DFT results

- CsIn3S5 [#14]: r2SCAN+rVV10 E_form -0.93 eV per atom
- O12Ru2Y5 [#12]: r2SCAN meta-GGA E_form -3.01 eV per atom
- AgIn2NaS2Se2 [#166]: r2SCAN meta-GGA E_form -0.76 eV per atom
- C3Mo2Nb2 [#139]: r2SCAN meta-GGA E_form -0.38 eV per atom